## 3C-SiC (F-43m), (110) surface, 15.5 Å film, hydrogen-capped
DFT (r2SCAN) results
ionization potential: 5.26 eV